Computed values

Ru₃RhAl₄ (space group P4/mmm), Cd(Al) center (next to 4 Rh and 4 Ru), 1 of 16 replaced / HISS / density of states within about 0.4 eV of the Fermi level: 0.444 states/eV per atom
BaPd₆Sb₄ (space group P6̄m2), Cd(Sb) center (9-fold site), 1 of 12 replaced / MACE-MPA-0 (machine-learned potential) / substitution energy: 0.51 eV